formula & system & functional & remark & result \\
\hline
4H-SiC & silicon-site cobalt, 4H polytype, charge -2, spin 3/2, on the hexagonal site of Si, about C3v symmetry, nucleus: Co with 4 C at 2.02 to 2.03 Å, part of the defect and with the most spin & PBEsol on HSE06 geometries & - & integrated spin magnetization in the atom's Voronoi volume 2.018 electrons \\
second intermediate in the aqueous cleavage of the Ge-O bond of GeF3-OSiH3 (a cluster model of SiGe's oxide) by HF with H3O⁺ & 3 further explicit waters, etchant at 1 mol/L, its parts already together, associative path; at this point: adduct & ωB97M-V/SMD//B3LYP-D4 & - & Wiberg bond index of the Ge–O bond to the leaving group 0.59; IAO charge on the central Ge atom 1.85 e; leaving-oxygen IAO charge -0.93 e \\
a-SiO$_{2}$ slab with 4.1 surface OH per nm² & inhibitor layer of methanesulfonic acid (bound by MeSO3H + OH* → CH3SO3* + H2O), supercell area of 1.45 nm² & r²SCAN+rVV10 & this method missed its lab check on layers' densities and losses; one patch of a glass that a learned potential made; the slab has a lower form & differential reaction energy per molecule between coverages of 0 and 0.7 nm⁻² -0.46 eV; differential reaction energy per molecule between coverages of 0.7 and 1.4 nm⁻² -0.21 eV; differential reaction energy per molecule between coverages of 1.4 and 2.1 nm⁻² -0.15 eV; differential reaction energy per molecule between coverages of 2.1 and 2.8 nm⁻² -0.02 eV; differential reaction energy per molecule between coverages of 2.8 and 3.4 nm⁻² -0.11 eV; differential reaction energy per molecule between coverages of 3.4 and 4.1 nm⁻² 0.73 eV \\
electron-induced dipolar dissociation of gaseous WHF$_{3}$ into F⁻ and WHF$_{2}$⁺ & - & ωB97M-V//ωB97X-D3(BJ) & not checked against measurements & thermodynamic threshold (T = 0 K) 10.47 eV \\
two-atom system of uncharged C and Mg in free space & lowest-energy electronic solution found, vs. two non-interacting atoms & scalar-relativistic Hartree-Fock & not checked against measurements & pair interaction energy at an interatomic distance of 0.3 Å 811.4 eV; pair interaction energy at an interatomic distance of 0.35 Å 573.4 eV; pair interaction energy at an interatomic distance of 0.4 Å 411.2 eV; pair interaction energy at an interatomic distance of 0.45 Å 299.5 eV; pair interaction energy at an interatomic distance of 0.5 Å 221.5 eV; pair interaction energy at an interatomic distance of 0.6 Å 127.2 eV \\
Mo/Mo via interface, bcc (110) on both sides, with 12.5 Si atoms/nm² at the interface & stacking from bottom to top, close-packed rows parallel & LAK + Landauer transport & the same calculation in r2SCAN missed its lab check on sharp joins of pure metals; an idealized interface; a lower structure may exist & RA product 1.67 fΩ m²; average probability of electron reflection 65.1 %; Landauer G/A 0.3902 ×10¹⁵ S/m² \\
gas-phase ion-pair formation e⁻ + allyl → CH2=C=CH2⁺ + H⁻ + e⁻ & parent molecule: allyl radical & CCSD(T)//ωB97X-D3(BJ) & not checked against measurements & thermodynamic threshold (T = 0 K) 11.34 eV \\
reaction of MoOF$_{4}$ with SiH$_{4}$ to form MoO(SiH$_{3}$)F$_{3}$ and HF in the gas phase & - & PW6B95-D3(BJ)//ωB97X-D3(BJ) (ωB97X-V for some structures) & not checked against measurements & enthalpy of the singlet transition state relative to the separated reactants at 298 K 180.5 kJ/mol \\